Computed values

## LiMgBeInTe4 in I-4
r2SCAN+rVV10 results
volume: 29.8 Å³/atom